Computed values

compound & space group & system & method & mean radial displacement of the defect's first coordination shell (positive outward) [angstrom] & greatest distance moved by any host atom [angstrom] \\
\hline
TiAuZn2 & Fm-3m & neutral Zn vacancy, 32-atom cell & r²SCAN & -0.155 & 0.317 \\